DFT results

* h-boron nitride, (Mg_{B} + C_{B}) complex, at the measured lattice, charge -1, spin 1/2, about C1 symmetry, nucleus: B with 3 N at 1.43 to 1.44 Å, 2.47 Å from the atom with the most spin: DD-PBE0 on HSE06 geometries (remark: this charge is never the stable one) a_iso(¹¹B) 1.77 MHz, b(¹¹B) (A∥ = a + 2b) 1.42 MHz, e²qQ/h for ¹¹B 3.56 MHz, Voronoi spin population of the atom 0.026 electrons